Calculated properties

Crystal & Case & Functional & Remark & Energy barrier for the surface reaction from the adsorbed initial state [eV] & Apparent activation energy relative to the gas-phase reactant [eV] \\
\hline
reaction AlH3(N(CH3)3)* → AlH2(N(CH3)3)* + H* on Al/Ni-terminated NiAl(110) precovered with 0.6 iPr-amd per nm² & 1.64 nm² cell, iPr-amd: N,N'-diisopropylacetamidinate & rev-vdW-DF2 & this method missed its lab check on clean surfaces' barriers & 0.08 & -1.82 \\